{"compound": "Sr₂OPo(001) surface", "space_group": "P4/nmm", "system": "film 9.5 angstroms in thickness", "method": "HISS", "remark": "doubtful: it includes the strain energy of another functional's geometry", "surface energy [J/m2]": 0.25}
{"compound": "BaCuGe₃(100) surface", "space_group": "I4mm", "system": "film 6.8 angstroms in thickness", "method": "hybrid DFT (HSE06)", "remark": "doubtful: it includes the strain energy of another functional's geometry", "surface energy [J/m2]": 0.67}
{"compound": "Sc₅CoAg₄(110) surface", "space_group": "P4/mmm", "system": "film 6.9 angstroms in thickness", "method": "DFT (r2SCAN)", "surface energy [J/m2]": 1.31}
{"compound": "Ni₂SeTe₂(001) surface", "space_group": "P-1", "system": "film 5.0 angstroms in thickness", "method": "DFT (PBEsol)", "surface energy [J/m2]": 0.33}
{"compound": "SrMgPtGa₂(100) surface", "space_group": "Imm2", "system": "film 8.7 angstroms in thickness", "method": "hybrid DFT (HSE06)", "remark": "doubtful: it includes the strain energy of another functional's geometry", "surface energy [J/m2]": 0.95}
{"compound": "PbAl₂ZrO₆(10-10) surface", "space_group": "P-3m1", "system": "film 6.0 angstroms in thickness", "method": "DFT (PBEsol)", "surface energy [J/m2]": 0.35}
{"compound": "Sr₂CuWO₆(100) surface", "space_group": "I4/m", "system": "film 8.0 angstroms in thickness", "method": "DFT (PBEsol)", "surface energy [J/m2]": 0.96}
{"compound": "Ti2NAs", "space_group": "R3m", "system": "(11-20) surface, 7.8 Å film", "method": "DFT (PBEsol)", "surface energy [J/m2]": 2.09}
{"compound": "Sr₂NbO₄(100) surface", "space_group": "I4/mmm", "system": "film 4.0 angstroms in thickness", "method": "DFT (r2SCAN)", "surface energy [J/m2]": 0.94}
{"compound": "Zr₈Sn(110) surface", "space_group": "I4/mmm", "system": "film 20.4 angstroms in thickness", "method": "DFT (r2SCAN)", "surface energy [J/m2]": 1.78}
{"compound": "TaSiP(100) surface", "space_group": "P4/nmm", "system": "film 10.2 angstroms in thickness", "method": "r²SCAN+SOC", "surface energy [J/m2]": 2.11}
{"compound": "Pd₃AuSn₆(11-20) surface", "space_group": "R-3m", "system": "film 8.8 angstroms in thickness", "method": "PET-OMAD-S (machine-learned potential)", "surface energy [J/m2]": 0.79}
{"compound": "Ti₂Si(10-10) surface", "space_group": "P6₃/mmc", "system": "film 11.4 angstroms in thickness", "method": "DFT (LDA)", "remark": "doubtful: it includes the strain energy of another functional's geometry", "surface energy [J/m2]": 2.72}
{"compound": "In₃Ga₂Te₅(100) surface", "space_group": "I4/mmm", "system": "film 8.6 angstroms in thickness", "method": "hybrid DFT (HSE06)", "remark": "doubtful: it includes the strain energy of another functional's geometry", "surface energy [J/m2]": 0.20}
{"compound": "CrSi₂(010) surface", "space_group": "Fddd", "system": "film 9.5 angstroms in thickness", "method": "PET-OMat-S (machine-learned potential)", "surface energy [J/m2]": 1.99}
{"compound": "Cd6Se5Te", "space_group": "P31m", "system": "(10-10) surface, 19.6 Å film", "method": "vdW-DF", "remark": "doubtful: it includes the strain energy of another functional's geometry", "surface energy [J/m2]": 0.36}
{"compound": "Mn2Pd6Ag", "space_group": "C2/m", "system": "(100) surface, 8.2 Å film", "method": "MACE-MPA-0 (machine-learned potential)", "remark": "not the ground state", "surface energy [J/m2]": 1.61}
{"compound": "NiCu₂Sn₄(001) surface", "space_group": "C2/m", "system": "film 5.1 angstroms in thickness", "method": "BEEF-vdW", "remark": "doubtful: it includes the strain energy of another functional's geometry", "surface energy [J/m2]": 0.54}
{"compound": "FrTl₂Cl₃(100) surface", "space_group": "I4/mmm", "system": "film 4.7 angstroms in thickness", "method": "PET-MAD-S 1.6 (machine-learned potential)", "surface energy [J/m2]": 0.14}
{"compound": "TaReSi", "space_group": "P-62m", "system": "(10-10) surface, 17.8 Å film", "method": "PET-OMat-S (machine-learned potential)", "surface energy [J/m2]": 2.49}
{"compound": "Au(0001) surface", "space_group": "R-3m", "system": "film 21.4 angstroms in thickness", "method": "rev-vdW-DF2", "remark": "doubtful: it includes the strain energy of another functional's geometry", "surface energy [J/m2]": 1.08, "experiment": "Au (Fm-3m): mean surface energy 1.41 J/m² (near melting point)"}
{"compound": "ScAg₂Zn(010) surface", "space_group": "Cmcm", "system": "film 10.2 angstroms in thickness", "method": "SG4", "remark": "doubtful: it includes the strain energy of another functional's geometry", "surface energy [J/m2]": 1.14}
{"compound": "Zr₂Ti₃RuN₆(010) surface", "space_group": "C2/m", "system": "film 9.2 angstroms in thickness", "method": "r²SCAN+D3(BJ)", "surface energy [J/m2]": 2.98}
{"compound": "Ti₃W(001) surface", "space_group": "Cmcm", "system": "film 8.8 angstroms in thickness", "method": "DFT (r2SCAN)", "surface energy [J/m2]": 2.10}